Calculated properties

1. Cs2RuBr6 (space group Fm-3m): r2SCAN meta-GGA net magnetization 0.22 Bohr magnetons per atom
2. Nb6PtAu (space group Pm-3): DFT (PBEsol) formation energy -0.29 eV/atom
3. Sc2IrCo (space group Fm-3m): HSE06 hybrid DFT average DOS within approximately ±0.2 eV of the Fermi level 0.341 states/eV per atom, spin polarisation near the Fermi level -3.22 %, largest on-site spin moment 1.572 Bohr magnetons
4. La2PtS (space group R-3m): AM05 average DOS within approximately ±0.2 eV of the Fermi level 0.716 states/eV per atom, average band velocity magnitude at EF 2.577 10⁵ m/s